Computed values

Calculations on ZnO (shear strain of +1.5% between the [1-100] and [11-20] directions) with PET-OMat-S (machine-learned potential) yield an energy difference ΔE with respect to the unstrained lattice of 0.371 meV/atom and a shearing stress of 0.634 GPa.